compound	case	theory	remark	transition-state energy relative to the gas-phase reactant [eV]
conversion of adsorbed CH₃CH(CH₃)OH to adsorbed CH₃C(CH₃)OH plus adsorbed hydrogen on Ru(0001) covered beforehand by 0.6 p-cymene per nm²	1.59 nm² cell, cymene: p-cymene	rev-vdW-DF2	this method missed its lab check on clean surfaces' barriers; any barrier to entering the layer is left out	-0.01